DFT results

Task: estimate the PBEsol on r2SCAN+rVV10 geometries result for a free-standing wurtzite (P6_3mc) ZnO(0001) slab with 7 cation layers (2×2 periodicity with 2 × (OH⁻ on the positive-polarization face + H⁺ on the negative-polarization face), Mg_Zn doping of 1 per 36 Å² cell in the middle layers) (remark: not checked against measurements).
Answer: solution energy (taking up rock-salt MgO and giving off wurtzite ZnO) 0.189 eV per Mg

Task: estimate the r2SCAN+rVV10 result for a free-standing (100) film of 6 cation layers cut from β (C2/m) Ga2O3 (indexed on a 12.2 × 3.0 × 5.8 Å cell, 2×1 cell, bare, doped with 1 Mg for Ga and 1 interstitial H per 35 Å² cell, dopants in the second cation layer) (remark: not checked against measurements).
Answer: solution energy (taking up rock-salt MgO and H2O and giving off β-Ga2O3) -0.122 eV per Mg and change in E_vac(dopant side) − E_vac(far side) due to doping 0.10 eV